Calculated properties

Crystal, Space group, Case, Functional, Remark, Result, expt.
Cd6S3Se2Te, P3m1, -, Stillinger-Weber (force field), -, lowest optical-branch frequency at the BZ center (negative for an imaginary mode) 35.62 cm⁻¹, -
BaAl₂SnO₆, No. 123, -, SevenNet-l3i5 (machine-learned potential), without LO-TO splitting, ω_max(Γ) 826 cm⁻¹, -
WO₃, No. 63, "biaxial ε∥ = +2.4%, (010) plane", PBE, -, electron effective mass 0.36 m_0, "unstrained WO3 (P21/c): electron mass = 0.9 m_e (298 K, approximate value)"
Li₂NbTaO₆, No. 148, -, HSE06@PBE, -, calculated band gap 4.73 eV, -
Co2PdNiGe4, Pm, -1% uniaxial strain along [010], PBE, -, electronic density of states near the Fermi level (within about 0.2 eV) 0.337 states/eV per atom, -
Bi4S3Te3, -, "sheet, +2% uniaxial strain in its plane, at right angles to a shortest lattice vector", PBE, -, electron effective mass 0.12 m_0, -
Ti₃AlN₄, No. 166, -, r2SCAN, -, bulk elastic modulus 287 GPa, -
CoPt₃GeSi₃, No. 6, "biaxial ε∥ = +2%, (010) plane", PBE, -, longest Ge–X distance (X = first-shell neighbor) 2.777 Å; strain perpendicular to the (010) plane -2.294 %, -
K₃TaO₈, No. 121, "biaxial ε∥ = -0.75%, (001) plane", r2SCAN, doubtful: two programs disagree under PBEsol, harmonic mean of the directional hole effective masses 3.825 m_0, -
Li₂CdSiTe₄, No. 82, -, PBEsol, -, electron effective mass 0.59 m_0, -
Pb8S3Se5, Pm, -, rev-vdW-DF2, -, lattice parameter a 4.306 Å; unit cell dimension b 8.611 Å; c-axis lattice parameter 12.21 Å; volumetric mass density 7.881 g/cm^3; average nearest-neighbor distance 3.010 Å; interaxial angle β in the conventional cell 90.01 degrees, -
CSi₁₁, No. 146, -, PBE0, -, calculated band gap 1.56 eV, -